{"compound": "In4Se3S", "space_group": "R3m", "method": "optB86b-vdW", "remark": "doubtful: it includes the strain energy of another functional's geometry", "heat of formation [eV per atom]": -0.51}
{"compound": "TaNb5", "space_group": "C2/m", "method": "DFT-HSE06", "heat of formation [eV per atom]": 0.00}
{"compound": "BaAl2Te4", "space_group": "I422", "method": "DFT-r2SCAN", "heat of formation [eV per atom]": -1.07}
{"compound": "PbB2GeO6", "space_group": "#148", "method": "r²SCAN+rVV10", "heat of formation [eV per atom]": -2.16}
{"compound": "ScAlSn", "space_group": "#63", "method": "PET-OMat-S (machine-learned potential)", "heat of formation [eV per atom]": -0.39}
{"compound": "Ba2Sc2O5", "space_group": "#123", "method": "SCAN+rVV10", "heat of formation [eV per atom]": -3.52}
{"compound": "InGa3Sb2As2", "space_group": "Amm2", "method": "DFT-HSE06", "heat of formation [eV per atom]": -0.29}
{"compound": "Sr2PdPtP2", "space_group": "#7", "method": "DFT-r2SCAN", "heat of formation [eV per atom]": -1.17}
{"compound": "Sb4TeSe5", "space_group": "#8", "method": "rVV10", "heat of formation [eV per atom]": -0.24}
{"compound": "CsRbInBr5", "space_group": "#47", "method": "DFT-r2SCAN", "heat of formation [eV per atom]": -1.67}
{"compound": "In2B3AsBi4", "space_group": "#160", "method": "vdW-DF-cx", "remark": "doubtful: it includes the strain energy of another functional's geometry", "heat of formation [eV per atom]": 0.51}
{"compound": "SrSnWO6", "space_group": "#149", "method": "DFT (LDA)", "remark": "doubtful: it includes the strain energy of another functional's geometry", "heat of formation [eV per atom]": -2.57}
{"compound": "ZrRuCu2", "space_group": "#123", "method": "DFT-PBEsol", "heat of formation [eV per atom]": -0.22}
{"compound": "GaAlB2As4", "space_group": "Cm", "method": "DFT-r2SCAN", "heat of formation [eV per atom]": -0.17}
{"compound": "Ca8LiPd3", "space_group": "#89", "method": "DFT-HSE06", "heat of formation [eV per atom]": -0.42}
{"compound": "Ca3Sn2PbTe6", "space_group": "#12", "method": "DFT-HSE06", "heat of formation [eV per atom]": -1.09}
{"compound": "RbNaGe2H6", "space_group": "#6", "method": "DFT-PBEsol", "heat of formation [eV per atom]": -0.09}
{"compound": "B4NP2As", "space_group": "#8", "method": "DFT-r2SCAN", "heat of formation [eV per atom]": -0.26}
{"compound": "VCr3B8", "space_group": "#191", "method": "DFT-PBEsol", "heat of formation [eV per atom]": -0.48}
{"compound": "MgSnS3", "space_group": "#62", "method": "vdW-DF2", "remark": "doubtful: it relaxed to a cell whose proportions differ from the given one's by over 8%", "heat of formation [eV per atom]": -0.80}
{"compound": "Ga2SbBi", "space_group": "I-42d", "method": "DFT-HSE06", "remark": "doubtful: it includes the strain energy of another functional's geometry", "heat of formation [eV per atom]": -0.14}
{"compound": "Cu2Al2Te2SeS", "space_group": "#1", "method": "r²SCAN+D3(BJ)-ATM", "heat of formation [eV per atom]": -0.61}
{"compound": "RbScS2", "space_group": "P63/mmc", "method": "DFT-r2SCAN", "heat of formation [eV per atom]": -2.01}
{"compound": "iron metagermanate", "space_group": "#51", "method": "r²SCAN+rVV10", "heat of formation [eV per atom]": -1.58}
{"compound": "Hf2TiO6", "space_group": "#12", "method": "DFT-r2SCAN", "heat of formation [eV per atom]": -3.54}
{"compound": "TiGa", "space_group": "#62", "method": "DFT-PBEsol", "heat of formation [eV per atom]": -0.48}
{"compound": "VRuAs", "space_group": "#216", "method": "RPA@r²SCAN", "heat of formation [eV per atom]": -0.40}
{"compound": "ZnYSn2", "space_group": "#123", "method": "MACE-MPA-0 (machine-learned potential)", "heat of formation [eV per atom]": -0.44}
{"compound": "Sc2TiZn3", "space_group": "#65", "method": "DFT-HSE06", "heat of formation [eV per atom]": -0.32}
{"compound": "YAu3P", "space_group": "#99", "method": "mBEEF", "remark": "doubtful: it relaxed to a cell whose proportions differ from the given one's by over 8%", "heat of formation [eV per atom]": -0.62}
{"compound": "Ti2ZnGa", "space_group": "P4/mmm", "method": "DFT (LDA)", "heat of formation [eV per atom]": -0.40}
{"compound": "Sr3CaGa2", "space_group": "#123", "method": "DFT-HSE06", "heat of formation [eV per atom]": -0.23}